DFT results

Formula, Space group, Functional, Result
lanthanum platinum silicide (LaPt2Si), "Cmcm, no. 63", r²SCAN, closest Pt–Si contact distance 2.39 Å; closest La–Pt contact distance 3.10 Å
intermetallic Pd2CuGa, "I4/mmm, no. 139", r²SCAN, closest Pd–Cu contact distance 2.63 Å; closest Pd–Ga contact distance 2.63 Å
calcium chromium nitride (Ca3Cr3N5), "P-1, no. 2", r²SCAN, closest Cr–N contact distance 1.79 Å; closest Ca–N contact distance 2.36 Å
barium nickel silicide (BaNi2Si2), "P4/nmm, no. 129", r²SCAN, closest Ni–Si contact distance 2.27 Å; closest Ba–Ni contact distance 3.42 Å